3R-molybdenum(IV) sulfide | vdW-DF3-opt2 | ρ_calc 5.01 g/cm3 [experimental value: density 5.0098 g/cm³ (3R, single crystal)]
SrCo3Ga2 [P6/mmm] | DFT-r2SCAN | ρ_calc 6.89 g/cm3 | energy relative to competing phases 236 meV atom⁻¹ | energy of cohesion 3.67 eV/atom | electronic density of states at the Fermi level N(EF) 0.61 per eV per atom
Cr3Ni [Pm-3m], no spin | DFT-r2SCAN | ρ_calc 8.02 g/cm3 | energy of cohesion 3.40 eV/atom | electronic density of states at the Fermi level N(EF) 1.00 per eV per atom
LuWN3 [Pna2_1] | r²SCAN+rVV10 | ρ_calc 11.51 g/cm3 | energy relative to competing phases -55 meV atom⁻¹ | energy of cohesion 6.71 eV/atom
MgBe2N2 [I4/mcm] | r²SCAN+rVV10 | ρ_calc 2.04 g/cm3 | energy relative to competing phases 436 meV atom⁻¹ | energy of cohesion 4.66 eV/atom
K7CuF9 [P4/mmm] | DFT-r2SCAN | ρ_calc 2.87 g/cm3 | energy relative to competing phases 19 meV atom⁻¹ | energy of cohesion 3.80 eV/atom
EuAu2F8 [I422] | DFT-r2SCAN | ρ_calc 6.65 g/cm3 | energy relative to competing phases 39 meV atom⁻¹ | energy of cohesion 3.59 eV/atom | electronic density of states at the Fermi level N(EF) 0.53 per eV per atom
Cs2Be2O3 [P6/mmm] | DFT-r2SCAN | ρ_calc 3.83 g/cm3 | energy relative to competing phases 81 meV atom⁻¹ | energy of cohesion 4.69 eV/atom
SrLaCuFeO5 [Cc] | r²SCAN+U | ρ_calc 5.74 g/cm3 | energy relative to competing phases 36 meV atom⁻¹
GdIn4Te5 [I4/m] | r²SCAN+rVV10 | ρ_calc 6.67 g/cm3 | energy relative to competing phases 74 meV atom⁻¹ | energy of cohesion 3.38 eV/atom | electronic density of states at the Fermi level N(EF) 0.37 per eV per atom
CdSe2O5 [C2/c] | r²SCAN+rVV10 | ρ_calc 4.96 g/cm3 | energy relative to competing phases -1 meV atom⁻¹ | energy of cohesion 3.64 eV/atom
LaNiReO6 [P21/m] | r²SCAN+U | ρ_calc 6.87 g/cm3 | energy relative to competing phases -13 meV atom⁻¹
BaNi2Sn2 [Cmcm] | DFT-r2SCAN | ρ_calc 6.99 g/cm3 | energy relative to competing phases 36 meV atom⁻¹ | energy of cohesion 3.98 eV/atom | electronic density of states at the Fermi level N(EF) 0.45 per eV per atom
monoclinic ferric hydroxysulfate | DFT-PBE | ρ_calc 3.07 g/cm3 | energy of cohesion 4.45 eV/atom
CoTe2I4 [P2/c] | r²SCAN+U+rVV10 | ρ_calc 5.36 g/cm3 | energy relative to competing phases 69 meV atom⁻¹
NaCoF4 [P1] | r²SCAN+U | ρ_calc 3.43 g/cm3 | energy relative to competing phases 56 meV atom⁻¹